According to HSE06 on r²SCAN geometries, the nearest metal to an H on metal at an O vacancy holding two H (charge 0) in amorphous multicomponent oxide with In, Ga and Zn cations in a mole ratio of 4:1:1 (remark: such values missed their lab check, which had only other elements; a learned potential made the glass; some sites include a lasting rearrangement of the glass) has a ¹¹⁵In NMR quadrupolar coupling magnitude abs(C_Q), averaged over 10 In sites of 235 MHz, a ¹¹⁵In C_Q magnitude (min. of 10 In sites) of 78 MHz, a maximum magnitude of the ¹¹⁵In quadrupolar coupling constant C_Q over 10 In sites of 321 MHz, a 1σ spread in the magnitude of C_Q(¹¹⁵In) across 10 In sites of 68 MHz, an average absolute quadrupolar coupling constant C_Q of In-115, 4 sites bonded to 4 O and 1 H of 272 MHz and an average absolute quadrupolar coupling constant C_Q of In-115, 5 sites bonded to 5 O and 1 H of 203 MHz. At the HSE06 hybrid DFT level, an O vacancy near the interface of amorphous Al$_{2}$O$_{3}$ on cubic bixbyite In$_{2}$O$_{3}$(001) (4.0 Å into the amorphous Al2O3 from interface 1, at a site bonded to 3 Al, Fermi level at the VBM of bixbyite In2O3, against O2 molecules) (remark: one site in one model; includes a wider rearrangement of the stack; not converged with the cell's size; a lower structure may be missing; not checked against measurements) shows a defect formation energy in charge state +2 of -1.55 eV. According to r²SCAN+rVV10, the etch step (*Si)2SiBr2 + H2O(g) → (*Si)SiBr2(OH) + *SiH (H2O breaking the Si-Si back bond; once the site has reacted with 1 Br2) on Si(100)-(2×1), with one Br on each dimer atom (1.18 nm² cell) (remark: includes the strain of a crowded layer; its k-points omit Γ, so the gap may be too wide; one ligand starts as a bridge to another atom) has an E$_{HOMO}$ − E$_{vac}$ of the slab before reaction of -5.82 eV and a lowest unoccupied level of the slab relative to the vacuum level before reaction of -4.41 eV. At the HSE06 hybrid DFT level, wz-Zn$_{0.67}$Mg$_{0.33}$O alloyed with S at an anion fraction of 8.33% (stress-free, one quasi-random Zn32Mg16O44S4 cell, single domain) (remark: not checked against measurements) shows an elastic modulus C11 of 196 GPa, an elastic modulus C12 of 105 GPa, an elastic modulus C13 of 92 GPa, an elastic modulus C33 of 192 GPa and an elastic modulus C44 of 45 GPa. At the r²SCAN+rVV10 level, a shorted FeCAP made of (001)-oriented Pca21 Hf$_{0.5}$Zr$_{0.5}$O$_{2}$ and W(110) electrodes (8 cation planes thick, ordered alloy, bcc W strained to fit the film, abrupt single-domain model, polarization counted from cubic fluorite, with Ti in place of the metal of the electrode's first plane at its top interface, at the bottom electrode) (remark: this method missed its lab check; a band edge is near the Fermi level in r2SCAN+rVV10, so carriers may spill into the film; electrons in the film probably pin an interface's barrier; includes any change in the interface's bonding) shows a change in electron Schottky barrier height on polarization reversal (P away from minus toward the electrode) of -0.69 eV. According to DD-RSH-CAM, Li at an interstitial site (Li$_\text{i}$) in rhombohedral O$_{6}$Pb$_{2}$TiZr (R3m) (remark: this charge state isn't settled) has a minimum Li–O interatomic distance in charge state +1 of 1.97 angstrom and a minimum Li–O interatomic distance in charge state 0 of 1.96 angstrom. According to DFT (PBEsol), the band of the bend of OH bonded to two Hf (mixed with the motion of the slab's own bonds; the 5th highest in wavenumber of 5 such; one mode per cell) at the reacting site before the step O-H* + RuCp2 → O-Ru(C5H5)* + CpH on ($\bar{1}$11) facet of monoclinic HfO$_{2}$ hydroxylated to 2.3 terminal and 2.3 bridging OH sites per nm² (1.3 nm² cell) (remark: not checked against measurements; rough, from few k-points) has an infrared band strength per cell, summed over the two in-plane axes of 85 km/mol. According to r2SCAN meta-GGA, the 10 O atoms (those within 4 Å of the defect) at an O vacancy (charge +2; the missing O was bonded to 2 In and 2 Ga; nearest metals In at 2.2 Å, Ga at 2.3 Å, Ga at 2.4 Å, In at 2.7 Å and Ga at 3.3 Å) in amorphous form of InGaZnO$_{4}$ (remark: not checked against measurements; a learned potential made the glass; without the cell's charged background, about 0.2 eV higher per unit of positive charge) has an average initial-state O 1s core-level binding energy shift relative to the same atoms in the defect-free structure of 0.31 eV. According to rev-vdW-DF2, the reaction SiHBr3* → SiHBr2* + Br* on Si/Ti-terminated C54-TiSi2(131) (axes a < b < c) (remark: it probably has a faster way to split; further bonds break past the saddle) has a Br-Si bond length in the transition state (breaking bond) of 2.45 angstrom, a TS imaginary mode frequency with a frozen slab (absolute value) of 48 cm-1, a net charge on the adsorbate at the saddle point (Bader partitioning) of -0.43 e and a ZPE(TS) − ZPE(reactant state) of -0.04 eV. At the DD-PBE0 on HSE06 geometries level, the S-As pair (SO–AsSi) in low quartz (O$_{2}$Si) (charge 0, spin 1/2, about C1 symmetry, nucleus: O with 2 Si at 1.61 Å, 6.27 Å from the atom with the most spin) shows a Fermi contact hyperfine coupling a$_{iso}$ of ¹⁷O of -4.97 MHz, a ¹⁷O anisotropic HFCC A$_{aniso}$ (A∥ = A$_{iso}$ + 2A_aniso) of -1.39 MHz, an e²qQ/h for ¹⁷O of -5.23 MHz and a net spin within the atom's Voronoi cell of 0.007 electrons. According to r2SCAN meta-GGA, Al on Ga's site next to interstitial N in wurtzite GaN (P63mc) (charge 0, C1 symmetry, local vibrational mode: the 2nd highest of 6, shared by the defect's Al and N) has a Δω$_{harm}$ (¹⁴N → ¹⁵N at the defect N) of -17.0 cm-1 and a harmonic mode shift Δν on ¹⁵N labelling of one ¹⁴N site 1.37 Å away from the defect N of -2.6 cm-1. At the r2SCAN meta-GGA level, hexagonal Si$_{3}$Ti$_{5}$ (P6$_{3}$/mcm) (Mn5Si3-type structure, in tension along [2-1-10], other stresses relaxed) (remark: run without spin, though a magnetic state lies lower at the highest stress) shows an energy relative to the unstrained structure at 15% tensile strain of 206.9 meV atom⁻¹, an energy relative to the unstrained structure at 17.5% tensile strain of 267.9 meV atom⁻¹, an energy relative to the unstrained structure at 20% tensile strain of 332.0 meV atom⁻¹ and an energy relative to the unstrained structure at 22.5% tensile strain of 396.2 meV atom⁻¹. According to ωB97M-V/C-PCM//B3LYP-D4, the HF-induced splitting of the Si–N bond in a water-solvated silicon nitride cluster (Si(NHSiH$_{3}$)F$_{2}$-NHSiH$_{3}$) (3 further explicit waters, etchant at 1 mol/L, associative path) (remark: this method missed its lab check) has a G$_{rel}$ of the 4th TS (Si–N bond-breaking step, 25 °C, separated reactants as reference) of 8.2 kJ mol⁻¹. At the binary-encounter-Bethe (BEB) theory on G0W0 levels//ωB97X-D3(BJ) level, gaseous B(CF3)Cl2 (name: dichloro(trifluoromethyl)borane) (remark: this method missed its lab check) shows a maximum of the total ionization cross section σ$_{ion}$(E) for electron collisions of 12.4 Å². According to ωB97M-V/SMD//B3LYP-D4, NH$_{4}$⁺-assisted cleavage by F⁻ of the Ge–Si bond in a GeH(SiH$_{3}$)(OH)-SiH$_{3}$ cluster representing SiGe in water (3 further explicit waters, etchant at 1 mol/L, its parts already together, direct path with no adduct) (remark: this method missed its lab check; no saddle was found, so a constrained structure stands in for it) has a Gibbs energy at 25 °C of transition state 1 (Ge–F formation with Ge–Si scission) with respect to the infinitely separated reactants of 135.3 kJ mol⁻¹. At the r²SCAN molecular dynamics level, a PKA on the Al sublattice of cubic AlAs (F$\bar{4}$3m) (bonded to 4 As, 144-atom cell at 0 K, kicked along [-1 -0.72 0.65], 11° from pointing at a bonded neighbour, on a line that passes 0.5 Å from the As atom 2.4 Å ahead, one trajectory after a recoil of 22.6 eV) shows a number of surviving Al vacancies of 0.00, a number of surviving As vacancies of 1, a final count of defect atoms (interstitials + shifted atoms + antisites) of 2, a number of same-species replacements of 0.00 and a final PKA displacement of 0.3 angstrom.